First-principles data

At the DFT-LDA level, the zirconium tungsten silicide ZrWSi2 [Pmmm, no. 47] (at 3 GPa) shows a density of electronic states g(E) within roughly 0.2 eV on either side of the Fermi level of 0.545 states/eV per atom and an avg. Fermi velocity vF of 5.530 10⁵ m/s.